Calculated properties

r2SCAN run on O/Cu(111) at a coverage of 13.7 atoms/nm², recoil ejection of Cu from the surface, Cu kicked along the outward surface normal, bonded to the surface by 4 Cu-Cu and 2 Cu-O bonds, 0.93 Å beneath the topmost atom, 0.66 nm² supercell, T = 0 K finished: mean Cu-Cu anchoring bond length, pre-kick = 2.68 Å, mean copper-oxygen bond length to the surface before the kick = 1.83 Å, pre-recoil Bader charge QB of the Cu that receives the kick = 0.59 e, mean Bader charge on the bonded Cu neighbors before the kick = 0.63 e, mean Bader charge on the bonded O neighbors before the kick = -1.06 e